- unpassivated Ru(0001) surface, reaction NH2* → NH* + H* (ligand's decomposition on a metal; following NH3 → NH2* + H), 1.01 nm² cell: RPBE//r²SCAN+rVV10 (remark: not checked against measurements) reaction energy -0.50 eV
- surface reaction CH3C(ads) + O(ads) → CH2C(ads) + OH(ads) on Mo(321): r²SCAN+rVV10//rev-vdW-DF2 (remark: not checked against measurements) reaction energy (each species adsorbed separately) 0.16 eV
- hydroxylated (101) face of α-cristobalite (SiO2) bearing 4.9 Q³ silanols per nm², etch step (*O)SiF3 + HBr(g) → *OH + SiBrF3(g) (HBr breaking the last Si-O back bond; once the site has reacted with 2 HF), 1.63 nm² cell: RPBE//r²SCAN+rVV10 (remark: not checked against measurements) reaction energy (from the separated reactants to the separated products) 0.03 eV, reaction energy (from the separated reactants to the adsorbed products, before desorption) 0.20 eV, desorption energy of the gaseous product -0.17 eV